Computed values

r2SCAN gives Mo2N3 in Cm a formation energy per atom of -0.50 eV atom⁻¹. r2SCAN gives Mg2Ag5Ga4 in Immm a formation energy per atom of -0.01 eV atom⁻¹. r2SCAN predicts that orthorhombic CsClO₄ has a formation energy per atom of -0.75 eV atom⁻¹. Measurements on it find a formation enthalpy of -103.86 kcal/mol (orthorhombic, 298 K). r2SCAN predicts that AgHgRhCl₆ in P3̄1c, #163 has a formation energy per atom of -0.78 eV atom⁻¹. r2SCAN predicts that Hf4GeC3 in P63/mmc has a formation energy per atom of -1.01 eV atom⁻¹. r²SCAN+rVV10 gives VS₂ in R3̄m, #166 a formation energy per atom of -1.03 eV atom⁻¹. r2SCAN gives AgZnMn₄Se₈ in F4̄3m, #216 a formation energy per atom of -0.68 eV atom⁻¹. r2SCAN gives Zr₂PtIn in P4/mmm, #123 a formation energy per atom of -0.70 eV atom⁻¹.